DFT results

Within PET-MAD-S 1.6 (machine-learned potential), Ga2N5Sc2Y [R-3m, #166] is found to have a formation enthalpy of -1.3 eV atom⁻¹.